First-principles data

According to r²SCAN+rVV10 shifted to the HSE06 gap, triclinic C18H17BrO4 [P-1, #2] has an Abbe value of 5.3.